DFT results

At the r²SCAN shifted to the HSE06 gap level, PuClF (P6̄m2, No. 187) shows a n⊥c (λ = 589 nm) of 2.29 and a refractive index at 589 nm for light polarized along c of 3.74. At the r2SCAN level, W₄Al₁₇ (C2/c, No. 15) shows a DOS(EF) (with SOC) of 0.24 per eV per atom and an atomization energy per atom with SOC of 4.52 eV per atom. At the r2SCAN level, ZrRh₅Ga₄ (P4/mmm, No. 123) shows an unscreened Drude plasma frequency ħω_p of 4.36 eV, a smallest eigenvalue of the unscreened plasma frequency tensor of 3.91 eV, a lowest volume plasmon energy Ep of 13.57 eV, a solar absorptance at zero transmittance of 45 %, a daylight transmission at 10 nm thickness of 25 % and a width of the energy range where the principal components of Re ε differ in sign of 0.00 eV. According to r2SCAN, LiAc₂InS₅ (Cmc2₁, No. 36) has a calculated minimum direct band gap with spin-orbit coupling of 1.87 eV. According to r2SCAN, CuAu-ordered CuInS₂ has a mean net atomic charge of Cu from Bader analysis of 0.53 e, a mean net atomic charge of In from Bader analysis of 1.31 e and a mean net atomic charge of S from Bader analysis of -0.92 e. According to r2SCAN, B2 YbCd has a bulk modulus of 44 GPa. According to r2SCAN, Ba13Mg2 (P-1) has an interstitial electron count per f.u. of 0.15. At the r2SCAN level, Cs₂PbZnO₄ (I4̄, No. 82) shows a zz component of the Pb electric-field-gradient tensor in its principal axis system of 8.82 ×10²¹ V/m², an electric field gradient asymmetry η at the lead nucleus of 0.00, a zz component of the Zn electric-field-gradient tensor in its principal axis system of 3.19 ×10²¹ V/m², an electric field gradient asymmetry η at the zinc nucleus of 0.00, an unsigned quadrupole coupling constant (QCC) of Zn of 9.40 MHz and a max. NQR freq. (Zn) of 2.82 MHz.